First-principles data

When hexachlorobenzene (perchlorobenzene) ((100)-plane biaxial strain: +0.5%) is calculated with r2SCAN+D3(BJ)-ATM, the mean atomic volume is 18.6 Å³ per atom.